Computed values

Q: What does DFT-PBEsol give for rutile SnO2 (P42/mnm)?
A: The ΔH_f is -1.78 eV per atom.
As measured, it has a formation enthalpy of -580.7 kJ/mol (tetragonal, 298 K).

Task: estimate the revPBE result for monoclinic Pt2SSe3 (Cm, no. 8) (remark: doubtful: it includes the strain energy of another functional's geometry).
Answer: ΔH_f -0.25 eV per atom